Co5NiRh4 [P-6m2, No. 187] | PET-OMat-S (machine-learned potential) | volume: 12.4 Å³/atom
AgCrLiO4 [I-4, No. 82] | DFT-PBEsol | volume: 14.3 Å³/atom
PdPt5 [C2/m], at 2.5 GPa | DFT-r2SCAN | volume: 15.1 Å³/atom
Fe5IrSi2 [P-4m2, No. 115] | SOGGA11 | volume: 12.0 Å³/atom